At the r²SCAN level, Ba$_{2}$Ag(PO$_{4}$)$_{2}$ (C2/m, #12) (remark: without LO-TO splitting) shows a highest-frequency Γ mode without LO–TO splitting of 1102 1/cm.

According to r²SCAN, MgSc2S4 (Fd-3m) (remark: without LO-TO splitting) has a highest-frequency Γ mode without LO–TO splitting of 363 1/cm.

According to r²SCAN, TlIn$_{3}$S$_{5}$ (thallium indium sulfide) (C2/m, #12) (remark: without LO-TO splitting) has a highest-frequency Γ mode without LO–TO splitting of 340 1/cm.

According to r²SCAN, BeGeAsP (I2$_{1}$2$_{1}$2$_{1}$, #24) (remark: without LO-TO splitting) has a highest-frequency Γ mode without LO–TO splitting of 569 1/cm.